Simulation summary

zirconium aluminum silicide (Zr2AlSi2), (100) surface slab, thickness: approx. 8 Å, indexing: ordered cell, substitution: In for outermost Al; PBEsol+D3(BJ)-ATM; theoretical band gap 0.00 eV
CsRbPdSe2 in Imm2, (010) surface, 7.6 Å film; TM; theoretical smallest direct gap 1.467 eV
intermetallic LaIr2Al3 in Cmcm, no. 63; GGA-PBEsol; bulk modulus 132 GPa
cadmium mercury oxide (CdHg5O6) in P-1, no. 2; PBEsol+D3 (remark: doubtful: it includes the strain energy of another functional's geometry); energy of mixing from HgO and CdO in the C2/c structure -6.918 meV/atom
Cl1 H1 Sc1 in R-3m, no. 166, 2D sheet, 1-layer; vdW-DF-C09; work function 3.89 eV
intermetallic Ca2Pt3CuGa4 in P-4m2, no. 115, neutral Ga vacancy (site 1 of 3), 30-atom cell, μi = μi(pure element); GGA-PBEsol; defect formation energy 1.81 eV
intermetallic SrAu2Ga2 in Cmme, no. 67, Ga-site Al (5-fold site), 1 of 12 replaced; r2SCAN meta-GGA; lattice constant a 6.304 Å; lattice constant b 6.379 Å; lattice constant c 10.60 Å; mean distance from the doped site to its 5 nearest neighbours 2.578 Å; change in volume per atom -0.205 %
CaSiN2 in Pna21, O substituting for N (site 1 of 2), 1 in 16; BLYP (remark: doubtful: it includes the strain energy of another functional's geometry); substitution energy -0.51 eV
barium magnesium silicide (BaMg2Si2) in I4/mmm, no. 139; HSEsol; density of states within about 0.2 eV of the Fermi level 0.131 states/eV per atom
ordered In1.5Ga1.5BAs4 in Pm, no. 6; HSE06 hybrid DFT; theoretical widest gap near the Fermi level 0.466 eV; theoretical gap between filled and empty levels 0.466 eV
As1 Ni1 O4(1 0 0) surface in I41md, no. 109, film 9.3 angstroms in thickness; GGA-PBEsol; net moment 0.13 μB/atom
intermetallic ScZr2Co(1 0 0) surface in Pnma, no. 62, film 12.3 angstroms in thickness; r2SCAN meta-GGA; density of states within about 0.2 eV of the Fermi level 1.195 states/eV per atom
hafnium niobium tungsten carbide (HfNb3WC5) in R3m, no. 160, W-site Ti, 1 of 4 replaced; r2SCAN+SOC (remark: doubtful: it includes the strain energy of another functional's geometry); substitution energy -3.10 eV
Ba3VO5 in I4/mcm; HSE12 (remark: doubtful); theoretical widest gap near the Fermi level 3.064 eV
intermetallic TiCo in P4/mmm, no. 123; PET-OMat-S (machine-learned potential); volume 13.3 Å³/atom
nickel bismuth telluride (Ni3Bi2Te2) in C2/m, no. 12; r2SCAN+rVV10; energy of formation -0.13 eV/atom
D019 Ti3Sn in P63/mmc, Ta substituting for Sn, 1 in 6; DFT-LDA; density of states within about 0.4 eV of the Fermi level 1.277 states/eV per atom
magnesium iodide (MgI2) in P3m1, no. 156, 2D sheet, layer count 2; HSEsol; theoretical smallest direct gap 4.862 eV; hole mass (harmonic mean over directions) 0.656 m_e
Ba3Hf2MnO9 in P-3m1, neutral Ba vacancy (site 2 of 2), 30-atom cell; GGA-PBEsol; net spin moment of the cell 4 μB; largest spin moment on one atom 2.155 μB
intermetallic BaAg2(11-20) surface in P6/mmm, no. 191, film 9.6 angstroms in thickness; HSE12; work function 2.77 eV
intermetallic MgSc3Ru2 in P4/mmm, no. 123; PBEsol+DMFT; largest lasting moment of a d shell in the paramagnet 0.066 μB; largest instantaneous moment of a d shell 1.432 μB; mass enhancement of the quasiparticles 1.031
Ac4 Cu4 O4 S3 Se1 in I4mm, no. 107; GGA-PBEsol; mean electron mass 0.45 m_e
intermetallic V2WFe(1 1 0) surface in Fm-3m, no. 225, film 8.3 angstroms in thickness; GGA-PBEsol; surface energy 3.18 J/m2
ordered Ga0.6Al0.4As0.5P0.3Sb0.2 in C2, no. 5; GGA-PBEsol; hole mass (harmonic mean over directions) 0.167 m_e; energy of mixing from Ga3Al2P4Sb and Ga3Al2As4Sb in the Imm2 structure 3.842 meV/atom